Crystal	Symmetry	Case	Theory	Remark	Result	lab value
zinc-blende ZnS	F-43m	-2% uniaxial strain along [001]	HISS	-	calculated band gap 3.88 eV	unstrained ZnS (zincblende, F-43m): band gap 3.66 eV (300 K, direct)
TlSbF<sub>6</sub> (thallium(I) hexafluoroantimonate)	R-3m	-	DFT (PBEsol)	without LO-TO splitting	highest optical phonon frequency at Γ 605 cm^-1	-